crystal & space group & functional & formation energy from the elements [eV atom⁻¹] \\
\hline
monoclinic CsMn$_2$Au$_4$Zn$_2$ & No. 12 & r²SCAN & -0.3 \\